orthorhombic SnAg3, (100) surface, thickness t = 12.2 Å by PBE+D3 (remark: doubtful: it includes the strain energy of another functional's geometry) -> γ_surf 1.03 J/m^2
PtCoTi2Si2 in P21/m, (010) surface, thickness t = 7.4 Å by MACE-MPA-0 (machine-learned potential) -> γ_surf 2.42 J/m^2